Calculated properties

[r2SCAN+D3(BJ)] BiP3S2Te4 [R3m, rhombohedral]: formation energy = 0.08 eV per atom
[revTPSS] titanium monosulphide [P-6m2, hexagonal]: formation energy = -1.59 eV per atom [expt.: TiS (NiAs type, P63/mmc): formation enthalpy = -271.96 kJ/mol (298 K)]
[N12] IrLu [P6_3/mmc, hexagonal]: theoretical band gap = 0.00 eV
[HSE06] NbPbRh [F-43m, cubic]: volume = 20.0 Å³ per atom